Calculated properties

formula	system	functional	remark	core-level O 1s binding energy (from the vacuum level of the adsorbate-free surface, calibrated to one measured line) [eV]	core-level O 1s binding-energy shift (relative to the substrate's own line) [eV]
α-cristobalite SiO2(101) with 4.9 single silanols per nm²	O atom (bonded to C and Ta; one of 5 alike) of intact adsorbed Ta(OEt)5, coverage 0.61 per nm²	HSE06 ΔSCF on r²SCAN+rVV10 geometries	its lab check passed, but had no case like this	536.49	-1.46